1. rhombohedral LiOsO<sub>3</sub> (lithium osmate) (space group R-3c, No. 167), +1.5% biaxial strain in the (0001) plane: LAK density of states within about 0.2 eV of the Fermi energy 0.517 states/eV per atom, E<sub>strain</sub> 3.832 meV atom⁻¹, mean in-plane stress σ<sub>∥</sub> (positive = tensile) 4.359 GPa
2. tetragonal As2 Cd1 Zn2 (space group P-42m, No. 111), on the lattice of CdZn2P2: PBE+D3(BJ) (remark: doubtful) density of states within about 0.2 eV of the Fermi energy 0.118 states/eV per atom